DFT results

With r2SCAN+rVV10, we obtain for monoclinic Tl₃Na₂KCl₆ (space group C2/m) a nearest neighbours (Na–Cl) of 2.77 Å, a nearest neighbours (K–Cl) of 3.01 Å and a nearest neighbours (Tl–Cl) of 3.03 Å.

Calculations on hexagonal ordered Sc₂Ga₀.₅Al₀.₅N (space group P6̄m2) with r²SCAN yield a nearest neighbours (Sc–N) of 2.23 Å, a nearest neighbours (Sc–Ga) of 2.93 Å and a nearest neighbours (Sc–Al) of 3.02 Å.

With r²SCAN, we obtain for tetragonal PaTlK₂F₈ (space group I4̄m2) a nearest neighbours (Pa–F) of 2.22 Å, a nearest neighbours (K–F) of 2.72 Å and a nearest neighbours (Tl–F) of 2.78 Å.

Calculations on tetragonal Mg₅Si₃ (space group P4/ncc) with r²SCAN yield a nearest neighbours (Si–Si) of 2.35 Å and a nearest neighbours (Mg–Si) of 2.69 Å.

Calculations on tetragonal CoMnHf₂ (space group P4/mmm) with r²SCAN yield a nearest neighbours (Hf–Co) of 2.72 Å and a nearest neighbours (Hf–Mn) of 2.72 Å.

With r²SCAN, we obtain for Hf4MnRu5 (space group P4/mmm) a nearest neighbours (Mn–Ru) of 2.71 Å and a nearest neighbours (Hf–Ru) of 2.73 Å.

With r²SCAN, we obtain for tetragonal Rh₃Hf₂Y (space group P4/mmm) a nearest neighbours (Hf–Rh) of 2.72 Å and a nearest neighbours (Y–Rh) of 3.10 Å.

Calculations on Sc4Pd2Cu3 (space group C2/m) with r²SCAN yield a nearest neighbours (Cu–Cu) of 2.42 Å, a nearest neighbours (Sc–Cu) of 2.60 Å, a nearest neighbours (Pd–Cu) of 2.71 Å and a nearest neighbours (Sc–Pd) of 2.74 Å.

With r2SCAN+rVV10, we obtain for monoclinic Np₂ThRb₃S₆ (space group C2/m) a nearest neighbours (Th–S) of 2.82 Å, a nearest neighbours (Np–S) of 2.84 Å and a nearest neighbours (Rb–S) of 3.30 Å.

With r²SCAN, we obtain for rhombohedral GaFe₈Hf₃ (space group R3m) a nearest neighbours (Fe–Fe) of 2.44 Å, a nearest neighbours (Fe–Ga) of 2.82 Å and a nearest neighbours (Hf–Fe) of 2.82 Å.

Calculations on monoclinic Zn₂Au₈Hf (space group C2/m) with r²SCAN yield a nearest neighbours (Au–Zn) of 2.71 Å and a nearest neighbours (Hf–Au) of 2.85 Å.

With r²SCAN, we obtain for triclinic Al₁₃Mn₂ (space group P1̄) a nearest neighbours (Mn–Al) of 2.44 Å and a nearest neighbours (Al–Al) of 2.53 Å.

With r2SCAN+rVV10, we obtain for C2I2F4 (space group P21/c) a nearest neighbours (C–F) of 1.34 Å and a nearest neighbours (C–I) of 2.19 Å.

Calculations on orthorhombic GaFe₂La (space group Pmma) with r²SCAN yield a nearest neighbours (Fe–Fe) of 2.46 Å, a nearest neighbours (Fe–Ga) of 2.54 Å and a nearest neighbours (La–Fe) of 2.98 Å.

With r2SCAN+rVV10, we obtain for monoclinic ZrCu₂Se₃ (space group P2₁/m) a nearest neighbours (Cu–Se) of 2.45 Å and a nearest neighbours (Zr–Se) of 2.52 Å.

Calculations on tetragonal Pt₂CeGeSi (space group P4/nmm) with r²SCAN yield a nearest neighbours (Pt–Si) of 2.39 Å, a nearest neighbours (Pt–Ge) of 2.53 Å and a nearest neighbours (Ce–Ge) of 3.25 Å.

With r²SCAN, we obtain for rhombohedral MnZnS₂ (space group R3m) a nearest neighbours (Zn–S) of 2.34 Å and a nearest neighbours (Mn–S) of 2.38 Å.

Calculations on tetragonal Rh₂RuV (space group P4/mmm) with r²SCAN yield a nearest neighbours (Rh–Rh) of 2.66 Å and a nearest neighbours (V–Ru) of 2.66 Å.

Calculations on rhombohedral Y₃PbO₆ (space group R3̄) with r²SCAN yield a nearest neighbours (Pb–O) of 2.18 Å and a nearest neighbours (Y–O) of 2.20 Å.

Calculations on tetragonal Sn₂IrNiSr (space group P4/nmm) with r²SCAN yield a nearest neighbours (Ni–Sn) of 2.56 Å, a nearest neighbours (Ir–Sn) of 2.65 Å and a nearest neighbours (Sr–Ni) of 3.38 Å.

With r²SCAN, we obtain for tetragonal Zn₃CuPt₁₂ (space group P4/mmm) a nearest neighbours (Pt–Cu) of 2.73 Å, a nearest neighbours (Pt–Pt) of 2.73 Å and a nearest neighbours (Pt–Zn) of 2.75 Å.

Calculations on triclinic C₁₀H₈FNO₄ (space group P1̄) with r2SCAN+rVV10 yield a nearest neighbours (C–H) of 1.08 Å, a nearest neighbours (O–N) of 1.24 Å, a nearest neighbours (C–O) of 1.34 Å, a nearest neighbours (C–C) of 1.35 Å and a nearest neighbours (C–F) of 1.35 Å.

With r²SCAN, we obtain for rhombohedral Np₃NaRb₂O₁₂ (space group R3̄m) a nearest neighbours (Np–O) of 1.82 Å, a nearest neighbours (Na–O) of 2.39 Å and a nearest neighbours (Rb–O) of 3.17 Å.

With r²SCAN, we obtain for tetragonal RuFe₂Si (space group P4mm) a nearest neighbours (Fe–Si) of 2.45 Å, a nearest neighbours (Fe–Fe) of 2.46 Å and a nearest neighbours (Ru–Si) of 2.48 Å.